Computed values

- ZrNbWN3 (space group P-3m1, no. 164): DFT-PBEsol (remark: without LO-TO splitting) highest phonon wavenumber at q = 0 (without LO–TO splitting) 661 cm^-1
- LaAgNiZn (space group R3m, no. 160): vdW-DF (remark: without LO-TO splitting) highest phonon wavenumber at q = 0 (without LO–TO splitting) 177 cm^-1
- Ge4C (space group R3m, no. 160): MACE-MPA-0 (machine-learned potential) (remark: without LO-TO splitting) highest phonon wavenumber at q = 0 (without LO–TO splitting) 506 cm^-1
- LaRhH6 (space group R-3m, no. 166): SG4 (remark: without LO-TO splitting) highest phonon wavenumber at q = 0 (without LO–TO splitting) 1939 cm^-1
- LaNiSiN (space group P4/nmm): SevenNet-l3i5 (machine-learned potential) (remark: without LO-TO splitting) highest phonon wavenumber at q = 0 (without LO–TO splitting) 634 cm^-1
- V6Mo (space group R-3): DFT-PBEsol (remark: without LO-TO splitting) highest phonon wavenumber at q = 0 (without LO–TO splitting) 260 cm^-1
- TaNbVN3 (space group P-6, no. 174): DFT-PBEsol (remark: without LO-TO splitting) highest phonon wavenumber at q = 0 (without LO–TO splitting) 708 cm^-1
- WAl (space group P4/nmm): DFT (r2SCAN) (remark: without LO-TO splitting) highest phonon wavenumber at q = 0 (without LO–TO splitting) 375 cm^-1
- Ag6In (space group C2/m, no. 12), on the lattice of Ag6Al: MACE-MPA-0 (machine-learned potential) (remark: without LO-TO splitting) highest phonon wavenumber at q = 0 (without LO–TO splitting) 152 cm^-1
- GaNbO4 (space group C2/m, no. 12), +3% biaxial strain in the (010) plane: PET-MAD-S 1.6 (machine-learned potential) (remark: without LO-TO splitting) highest phonon wavenumber at q = 0 (without LO–TO splitting) 849 cm^-1
- CuNb2S5O (space group P1), +3% uniaxial strain along [010]: DFT-PBEsol (remark: without LO-TO splitting) highest phonon wavenumber at q = 0 (without LO–TO splitting) 658 cm^-1
- Cu2CdSiSe2Te2 (space group C2, no. 5): SevenNet-0+D3(BJ) (machine-learned potential) (remark: without LO-TO splitting) highest phonon wavenumber at q = 0 (without LO–TO splitting) 389 cm^-1
- YCu2Si2 (space group I4/mmm, no. 139): hybrid DFT (HSE06) (remark: without LO-TO splitting) highest phonon wavenumber at q = 0 (without LO–TO splitting) 459 cm^-1
- Ga3Al2P4N (space group R3m, no. 160): MACE-MPA-0 (machine-learned potential) (remark: without LO-TO splitting) highest phonon wavenumber at q = 0 (without LO–TO splitting) 546 cm^-1
- ordered Mg0.4Hg0.6Te (space group I-4m2, no. 119): SevenNet-l3i5 (machine-learned potential) (remark: without LO-TO splitting) highest phonon wavenumber at q = 0 (without LO–TO splitting) 234 cm^-1
- NaLiBe2Sb2 (space group P-3m1, no. 164), +3.6% uniaxial strain along [11-20], other dimensions held: DFT-PBEsol (remark: without LO-TO splitting) highest phonon wavenumber at q = 0 (without LO–TO splitting) 465 cm^-1
- ordered Sn0.5Si0.5O2 (space group I-4, no. 82), at 7.5 GPa: DFT-PBEsol (remark: without LO-TO splitting) highest phonon wavenumber at q = 0 (without LO–TO splitting) 928 cm^-1
- Cd2MnS3 (space group P63mc), +3% biaxial strain in the (11-20) plane: hybrid DFT (HSE06) (remark: not the ground state; without LO-TO splitting) highest phonon wavenumber at q = 0 (without LO–TO splitting) 313 cm^-1
- TiNb5 (space group Cmmm, no. 65), at 7.5 GPa: SevenNet-l3i5 (machine-learned potential) (remark: without LO-TO splitting) highest phonon wavenumber at q = 0 (without LO–TO splitting) 211 cm^-1
- H (space group P63/mmc, no. 194), at 2 GPa: DFT (LDA) (remark: without LO-TO splitting) highest phonon wavenumber at q = 0 (without LO–TO splitting) 4164 cm^-1
- Cd2GeTe4 (space group I-4, no. 82): HSEsol (remark: without LO-TO splitting) highest phonon wavenumber at q = 0 (without LO–TO splitting) 246 cm^-1
- Cd3ZnS3Te (space group Pm, no. 6), -0.5% biaxial strain in the (010) plane: MACE-MPA-0+D3(BJ) (machine-learned potential) (remark: without LO-TO splitting) highest phonon wavenumber at q = 0 (without LO–TO splitting) 286 cm^-1
- Pt5Ag (space group P4/mmm, no. 123): EAM (force field) (remark: without LO-TO splitting) highest phonon wavenumber at q = 0 (without LO–TO splitting) 169 cm^-1
- TiSn3S3Se5 (space group P3m1, no. 156), +1.6% uniaxial strain along [1-100], other dimensions held: PET-MAD-S 1.6+D3(BJ) (machine-learned potential) (remark: without LO-TO splitting) highest phonon wavenumber at q = 0 (without LO–TO splitting) 335 cm^-1